LaAgCdAs2 (space group No. 156) | r2SCAN | E_f -0.8 eV/atom
ScInSe2 (space group R-3m) | mTASK | calculated E_g^dir 1.297 eV
Hf2NSe (space group R3m) | PBEsol | lowest zone-centre optic mode frequency (negative when imaginary) 115.8 cm^-1 | 300 K lattice-scattering resistivity in the basal plane 55.03 micro-ohm cm | phonon resistivity ρ_ph parallel to c at T = 300 K 49.28 micro-ohm cm | EPC constant λ 1.489 | electronic MFP λ_e (T = 300 K) 2.200 nm
ZnCd3As4P4 (space group No. 1) | LDA | average volume per atom 22 Å³/atom